Crystal, Symmetry, Theory, Result
TiNbPd2, "P4/mmm, tetragonal", r²SCAN, average Bader volume per Ti atom 10.6 Å3; average Bader volume per Nb atom 14.7 Å3; average Bader volume per Pd atom 18.8 Å3
Cs3TaS4, "Pnma, orthorhombic", r²SCAN+rVV10, average Bader volume per Cs atom 38.5 Å3; average Bader volume per Ta atom 14.6 Å3; average Bader volume per S atom 37.8 Å3
Ti6Nb2V, "C2/m, monoclinic", r²SCAN, average Bader volume per Ti atom 14.9 Å3; average Bader volume per Nb atom 22.7 Å3; average Bader volume per V atom 20.8 Å3
Zr2ZnAl, "P4/mmm, tetragonal", r²SCAN, average Bader volume per Zr atom 17.3 Å3; average Bader volume per Zn atom 19.9 Å3; average Bader volume per Al atom 20.7 Å3
NiAu2, I4/mmm, r²SCAN, average Bader volume per Ni atom 10.6 Å3; average Bader volume per Au atom 17.7 Å3
NbV2WMo5, Cmc21, r²SCAN, average Bader volume per Nb atom 15.4 Å3; average Bader volume per V atom 11.3 Å3; average Bader volume per W atom 18.0 Å3; average Bader volume per Mo atom 16.4 Å3
Sr3Pd2Sb4, "C2/m, monoclinic", r²SCAN+rVV10, average Bader volume per Sr atom 19.9 Å3; average Bader volume per Pd atom 22.1 Å3; average Bader volume per Sb atom 35.0 Å3
La2Ir3PdAl4, "P-4m2, tetragonal", r²SCAN, average Bader volume per La atom 20.8 Å3; average Bader volume per Ir atom 32.3 Å3; average Bader volume per Pd atom 22.8 Å3; average Bader volume per Al atom 7.2 Å3
CaAcRhZn, "Amm2, orthorhombic", r²SCAN, average Bader volume per Ca atom 15.8 Å3; average Bader volume per Ac atom 29.3 Å3; average Bader volume per Rh atom 31.2 Å3; average Bader volume per Zn atom 28.0 Å3
PtGeSe4, C2/m, r²SCAN+rVV10, average Bader volume per Pt atom 17.3 Å3; average Bader volume per Ge atom 13.1 Å3; average Bader volume per Se atom 25.8 Å3
Lu2CuGe4O12, P-1, r²SCAN+U, average Bader volume per Lu atom 12.0 Å3; average Bader volume per Cu atom 10.4 Å3; average Bader volume per Ge atom 7.7 Å3; average Bader volume per O atom 14.9 Å3
Zr6RhSe2, "P-62m, hexagonal", r²SCAN, average Bader volume per Zr atom 17.7 Å3; average Bader volume per Rh atom 24.8 Å3; average Bader volume per Se atom 24.5 Å3